Calculated properties

1. Ba<sub>2</sub>EuReO<sub>6</sub> (barium europium rhenium oxide) (I4/m, #87): HSE06 calculated band gap 0.37 eV